r2SCAN gives an In atom (with a share of the trapped electrons; neighbours O at 2.14, 2.17, 2.19 and 2.54 Å; nearest metal Ga at 2.62 Å; 1.91 Å from the defect) at an O vacancy (charge 0; the missing O was bonded to 2 In and 1 Ga; nearest metals Ga at 1.9 Å, In at 1.9 Å, In at 2.4 Å, Zn at 3.3 Å and Zn at 3.4 Å) in underdense amorphous InGaZnO4 of density 4.75 g/cm³ (remark: such values missed their lab check, which had only other elements; a learned potential made the glass; the structure isn't a minimum in HSE06; the sign means little, as η is near 1) a C_Q(¹¹⁵In) of 235 MHz and a η (EFG) of 0.95.